{"formula": "NbO2", "case": "two-dimensional crystal", "xc": "GGA-PBE", "density of electronic states g(E) within roughly 0.2 eV on either side of the Fermi level [states/eV per atom]": 0.773}